r²SCAN+rVV10 predicts that LuLiFr2Cl6 in Fm-3m, no. 225 has a computed energy band gap of 5.82 eV.
r²SCAN+rVV10 gives LaScAs in P4/nmm a computed energy band gap of 0.00 eV.
DFT-HSE06 gives Mn3Tl2O8 in C2/m, no. 12 a computed energy band gap of 0.59 eV.
DFT-HSE06 predicts that RhAlO2 in R-3m, no. 166 has a computed energy band gap of 0.00 eV.